When NbRh on ZnS(110) is calculated with r2SCAN with HSE06 band edges (remark: this method failed its lab check), the Ec − EF at the interface is 1.23 eV and the EF − Ev at the interface is 2.13 eV.
When ZrN/3C-SiC (001) is calculated with r2SCAN with HSE06 band edges (remark: this method failed its lab check), the Ec − EF at the interface is 0.59 eV and the EF − Ev at the interface is 1.63 eV.
When the Fe (110)/Hf-ended SrHfO₃ (010) (orthorhombic perovskite type) interface is calculated with r2SCAN+rVV10 with HSE06 band edges, the Ec − EF at the interface is 2.21 eV.
We ran r2SCAN+rVV10 with HSE06 band edges on the NbSi₂ (0001) (P6₂22)/BaTe₃ (101) (P4̄2₁m) interface (remark: this method failed a lab check: a barrier's change between two metals on one substrate) and found that its Ec − EF at the interface is 0.70 eV and its EF − Ev at the interface is 0.69 eV.
We ran r2SCAN with HSE06 band edges on ScRu/Si (111) (remark: this method failed its lab check) and found that its Ec − EF at the interface is 0.33 eV and its EF − Ev at the interface is 0.79 eV.
When the PtSi (101) (Pnma)/SrAl₄O₇ (110) (C2/c) interface is calculated with r2SCAN+rVV10 with HSE06 band edges (remark: this method failed a lab check: a barrier's change between two metals on one substrate), the Ec − EF at the interface is 2.57 eV and the EF − Ev at the interface is 3.02 eV.
We ran r2SCAN with HSE06 band edges on HfZn₂/ZnSe (110) (remark: this method failed its lab check) and found that its Ec − EF at the interface is 0.33 eV and its EF − Ev at the interface is 1.96 eV.
We ran r2SCAN on gallium replacing germanium or silicon at the interface of NiSi₀.₅Ge₀.₅(010) on Si₀.₅Ge₀.₅(001) (1.62×10¹⁴ atoms/cm²) (remark: the Fermi level reaches a band edge; an idealized interface; this method failed its lab check) and found that its n-type Schottky barrier height is 0.56 eV and its hole Schottky barrier height is 0.04 eV.